Simulation summary

| Compound | Symmetry | System | Theory | Remark | Result |
|---|---|---|---|---|---|
| Cs2LiSbCl6 | Fm-3m | - | PET-OMAD-S (machine-learned potential) | - | volume per atom 28.1 Å³/atom |
| Ni2Al3 | I4/mmm | ε_[100] = -1.2%, uniaxial | PBEsol | - | mean density of states in a window of roughly ±0.2 eV centred on EF 0.266 states/eV per atom; E_strained − E_unstrained 0.356 meV/atom; uniaxial stress σ (positive in tension) -0.725 GPa |
| BeHg3S4 | P-43m | - | PBEsol | - | elastic tensor component C44 32.30 GPa; Poisson's ratio (Hill) 0.348; longitudinal wave speed cL in a polycrystal 3.763 km/s; shear sound speed (polycrystalline) 1.816 km/s; ΘD (elastic) 216.8 K |
| SbSe2 | P-3m1 | - | rev-vdW-DF2 | - | volume per atom 25.8 Å³/atom |
| HfZrMoS6 | P312 | - | TPSS | doubtful: a missing or small moment may come from starting with too little spin, or none | mean density of states in a window of roughly ±0.4 eV centred on EF 0.636 states/eV per atom |
| Sn4SSeTe2 | C2/m | - | AM05 | - | formation energy from the elements -0.39 eV per atom |
| RuSi2 | Immm | - | r2SCAN | - | crystal density 6.236 g/cm3; ⟨dNN⟩ 2.431 angstrom; unit-cell parameter a 3.057 angstrom; b lattice parameter 4.399 angstrom; lattice parameter c 6.226 angstrom; ⟨dNN⟩ (Ru site, 8-fold coordination) 2.474 angstrom |
| Y8CoAg2 | C2/m | +0.75% uniaxial strain along [001] | PBEsol | - | mean density of states in a window of roughly ±0.4 eV centred on EF 0.981 states/eV per atom; E_strained − E_unstrained 0.259 meV/atom; uniaxial stress σ (positive in tension) 0.439 GPa |
| Pd3Al | Cmmm | - | PET-OMat-S (machine-learned potential) | - | formation energy from the elements -0.57 eV per atom |
| Hf2SnSe6 | C2/m | sheared by +3.6% between the [010] and [100] axes | B3PW91 | - | calculated lowest direct band-gap energy E_dir 1.734 eV |
| Fe7Co | Fm-3m | - | OFR2 | doubtful: it includes the strain energy of another functional's geometry | formation energy from the elements 0.16 eV per atom |
| Mg2CdY3Cu3 | Amm2 | -1.5% equibiaxial strain in (001) | HISS | - | mean density of states in a window of roughly ±0.2 eV centred on EF 0.606 states/eV per atom; E_strained − E_unstrained 3.261 meV/atom; avg. in-plane stress (+ = tension) -1.568 GPa |
| Ag2CdZn3Ga2S8 | P1 | at 4 GPa | TASK | - | calculated lowest direct band-gap energy E_dir 3.109 eV |
| Cr2Ir | Cmcm | +1.5% equibiaxial strain in (001) | PBEsol | doubtful: the average over energy may be far from the value at the Fermi level itself, and can even change the other way | mean density of states in a window of roughly ±0.2 eV centred on EF 1.172 states/eV per atom |
| SiCl4 (silicon tetrachloride) | I-43m | - | r2SCAN+rVV10 | - | average electron effective mass 0.71 m0 |
| PbCdSTe | I-4m2 | - | PBEsol | - | volume per atom 26.7 Å³/atom |
| Hf2TiO5 | Cmc21 | - | HSE06 | - | maximum local spin moment 1.395 Bohr magnetons |
| PbGeSeO6 | P312 | ε = +1.5% along [0001], all other strain components zero | HSE06 | - | calculated lowest direct band-gap energy E_dir 3.869 eV; E_strained − E_unstrained 1.105 meV/atom; uniaxial stress σ (positive in tension) 2.249 GPa |
| NaSrHgBi | F-43m | -4.5% (001) biaxial strain, out-of-plane dimension fixed | PBEsol+D3(BJ) | doubtful: the gap is so narrow that the bands may be inverted | harmonic average of the effective mass of holes over crystal directions 0.135 m0 |
| AgTaI6 | C2/m | - | HSE06+D3 | - | ⟨dNN⟩ (Ag site, 6-fold coordination) 3.091 angstrom |
| V2CSb | P63/mmc | +1.5% biaxial strain in the (0001) plane | PBEsol+DMFT | - | highest long-lived on-site d-electron moment in the paramagnetic (PM) phase 0.263 Bohr magnetons; instantaneous d-shell moment (maximum over sites) 1.832 Bohr magnetons; quasiparticle mass renormalisation 1.272 |
| RhRu6Pt | P-6m2 | - | HSE06 | - | B0 350 GPa |
| MnPd3Zn4 | P4/mmm | +1% equibiaxial strain in (001) | PBEsol | - | unit-cell parameter a 3.084 angstrom; lattice parameter c 11.46 angstrom; crystal density 9.685 g/cm3; ⟨dNN⟩ 2.604 angstrom; minimum first-shell coordination distance d_min of Mn 2.585 angstrom; longest Mn bond length in the first coordination shell 3.084 angstrom |
| Ga4Si2TeSe | I-4 | under 1 GPa pressure | PET-MAD-S 1.6 (machine-learned potential) | - | volume per atom 24.0 Å³/atom |